Computed values

binary-encounter-Bethe (BEB) theory on G0W0 levels//ωB97X-D3(BJ) gives gaseous SiPh(OMe)3 (name: trimethoxy(phenyl)silane) (remark: not checked against measurements) a Maxwellian electron-impact ionization rate coefficient at Te = 2 eV of 7.5e-16 m³/s, a Maxwellian electron-impact ionization rate coefficient at Te = 3 eV of 6e-15 m³/s, a Maxwellian electron-impact ionization rate coefficient at Te = 5 eV of 3.9e-14 m³/s and a Maxwellian electron-impact ionization rate coefficient at Te = 10 eV of 2.1e-13 m³/s.